Mg6Si2N (space group Fm-3m) | optPBE-vdW | mean density of states in a window of roughly ±0.4 eV centred on EF: 0.354 states/eV per atom
ZnCoHfSc (space group P4mm), substitutional Zr impurity at the Hf site (Zr_Hf), 25% Zr-doped | r²SCAN (remark: doubtful) | net μ_spin per cell: 2.229 μ_B | largest atomic spin magnetic moment: 1.442 μ_B
Cu7Ag3 (space group P4/mmm), (110) surface, film 4.0 angstroms in thickness | HSE12s (remark: doubtful) | mean density of states in a window of roughly ±0.2 eV centred on EF: 0.237 states/eV per atom
CdBaP2O7 (space group P-1), neutral missing P atom (v_P) (site 1 of 2), 44-atom supercell, referenced to the pure elements | LDA (remark: doubtful: it includes the strain energy of another functional's geometry) | ΔEf: 10.49 eV
TiHfAsP (space group P-3m1), (11-20) surface, film 5.4 angstroms in thickness | r²SCAN | mean density of states in a window of roughly ±0.2 eV centred on EF: 0.437 states/eV per atom
Pt4YGe, thin (001)-oriented layer, thickness ≈ 14 Å, indices referred to the ordered cell, Sc substituted for the outermost Y | HSE06 | computed band gap: 0.00 eV
NbAsO5 (space group P4/n), substitutional Zr impurity at the Nb site (Zr_Nb), 1 out of 4 | r²SCAN+rVV10 | net μ_spin per cell: 1 μ_B | largest atomic spin magnetic moment: 0.611 μ_B
Mo8V3Ti (space group P-4m2) | PET-OMat-S (machine-learned potential) | formation energy: 0.27 eV per atom
Mn3V6TiZr2 (space group Immm) | HSE06 | mean density of states in a window of roughly ±0.4 eV centred on EF: 0.657 states/eV per atom | TiV2Mn–ZrV2Mn mixing energy (Immm endmembers as reference): 3.609 meV/atom
B2NP (space group P-4m2), (100) surface, film 10.1 angstroms in thickness | TPSS (remark: doubtful) | workfunction: 4.85 eV
Ni8CoMn2Fe (space group P-31m) | r²SCAN | mean density of states in a window of roughly ±0.4 eV centred on EF: 0.812 states/eV per atom | spin polarization P close to the Fermi level: -58.83 % | shear modulus (VRH average): 77.40 GPa | Young's modulus E in the Hill approximation: 204.0 GPa | stiffness matrix element C11: 299.5 GPa | stiffness matrix element C12: 151.2 GPa
WNb4TiC4 (space group P-1), substitutional Sc impurity at the Ti site (Sc_Ti), 1 out of 4 | r²SCAN+SOC (remark: doubtful: it includes the strain energy of another functional's geometry) | substitution energy E_sub: 0.21 eV
VTa8 (space group I4/mmm) | PBEsol | stiffness matrix element C33: 288.0 GPa | stiffness matrix element C44: 71.56 GPa | isotropic Poisson ratio (VRH): 0.351 | speed of sound (longitudinal, polycrystalline): 4.292 km/s | transverse elastic wave velocity in the polycrystal: 2.056 km/s | ΘD (elastic): 266.7 K
Al3InN3P (space group P3m1), substitutional S impurity at the P site (S_P), 1 out of 4 | HSE06 | mean density of states in a window of roughly ±0.4 eV centred on EF: 0.052 states/eV per atom
Ni4Mg2C (space group I4_1/amd), (001) surface, film 16.8 angstroms in thickness | r²SCAN | workfunction: 4.02 eV
double perovskite OsFeCa2O6 | r²SCAN (remark: doubtful: the moment doesn't fit the electron count, so bands are partly filled on this k-mesh) | computed E_gap (HOMO-LUMO): 0.000 eV